Compound, Symmetry, Case, Functional, Remark, Strain energy [meV per atom], Longitudinal stress in uniaxial tension (+) or compression (−) [GPa]
hexagonal Ga2Y, "P6/mmm, no. 191", -3% [0001] uniaxial strain, DFT (PBEsol), doubtful: two programs disagree under PBEsol, 4.343, -1.522